Computed values

| compound | space group | case | theory | remark | result |
|---|---|---|---|---|---|
| amorphous InGaZnO4 with 6.9 OH per nm² | - | surface O atom (bonded to H and 2 Zn, and to Ga of the adsorbate; donating an H bond to Cl; 0.8 Å below the adsorbate-free surface's top heavy atom) beside reacted GaCl3 (split into Cl2Ga (on O) and Cl (on Zn)), coverage 0.86 per nm² | r2SCAN ΔSCF on r2SCAN+rVV10 geometries | its lab check passed, but had no case like this; one small patch, and a learned potential made the glass; the surface is metastable, as it has a lower form; other products may be lower | O 1s core-level binding energy (CLBE, from the surface's pre-adsorption vacuum level, aligned to one measured peak) 537.17 eV; O 1s binding energy shift relative to the substrate peak 2.62 eV; initial-state term of ΔEB(O 1s) relative to the substrate line 1.75 eV; final-state term of ΔEB(O 1s) relative to the substrate peak 0.87 eV |
| H-terminated Si(110) (one H per top-layer Si atom) | - | Si2H6 adsorbed, 1.25 nm² of surface per supercell | r2SCAN+rVV10 | not checked against measurements | adsorption energy for molecular (undissociated) adsorption, negative if favorable -0.22 eV |
| aqueous conversion of [Co(NO3)(H2O)5]⁺ (octahedral, quartet, ligand bound by 1 O) to [Co(NO3)(H2O)4]⁺ (octahedral, quartet, ligand bound by 2 O) | - | balanced by liquid water; ligand, in any protonation state: nitrate | ωB97M-V/SMD//B3LYP-D4 with no outer waters | not checked against measurements | ΔG°(25 °C) 3.6 kJ/mol |
| amorphous SiO₂ with 4.1 OH/nm² | - | reaction O-H* + Ru(chd)(CO)3 → O-Ru(CO)3(chd·H)* (Ru(chd)(CO)3 = tricarbonyl(1,3-cyclohexadiene)ruthenium) at a full inhibitor layer of (dimethylamino)trimethylsilane (bound by SiMe3(NMe2) + H* → SiC3H9* + C2H7N; 2.8 per nm²), less one molecule per cell,, 1.45 nm² periodic slab, gas held at 10 Pa | transition-state theory on optB88-vdW//r2SCAN+rVV10 | not checked against measurements; one patch of a glass that a learned potential made; the slab has a lower form; with estimated vibrations | common logarithm of the forward reaction rate coefficient (per second, from the adsorbed state) at 250 °C -5.4 |
| isolated neutral He–Au diatomic system | - | putative electronic ground state | scalar-relativistic r2SCAN | - | highest occupied orbital eigenvalue εH at 2.4 Å -6.13 eV; highest occupied orbital eigenvalue εH at 2.6 Å -6.21 eV; highest occupied orbital eigenvalue εH at 2.8 Å -6.26 eV |
| reaction Ti(CH3)(Cp)* → Ti(Cp)* + CH3* on Si-terminated C54-TiSi2(111) | - | - | harmonic transition-state theory on rev-vdW-DF2 | this method missed its lab check on barriers | base-10 logarithm of the forward reaction rate constant in s⁻¹ at 200 °C 11.6; base-10 logarithm of the forward reaction rate constant in s⁻¹ at 300 °C 11.8; base-10 logarithm of the forward reaction rate constant in s⁻¹ at 400 °C 12.0; log10(k_rev/s⁻¹) at 300 °C, per site at unit coverages 1.5 |
| rutile TiO₂ with 2 Al_Ti and 1 V_O per 16-f.u. cell | - | film orientation: (101), biaxial strain: +2%, space group: P1, configuration: lowest in energy found | r2SCAN+rVV10 | not checked against measurements; the rutile cell can't hold a distortion that may lower it; for one orientation of the dopants | VBM O fraction 0.97; relative contribution of Ti orbitals to the CB edge 0.94; relative contribution of O orbitals to the CB edge 0.06 |
| iron (Fe) | No. 229 | chromium replacing iron at the pure screw (1/2)⟨111⟩ dislocation, dislocation with b = 1/2⟨111⟩ lying along ⟨111⟩, defect–image distance 7.4 Å along the line | RPBE | the same calculation in r2SCAN missed its lab check; only the best place tried, as it's hardly bound or is repelled; functionals differ widely in iron | defect–dislocation interaction energy, with attraction counted as positive -0.01 eV |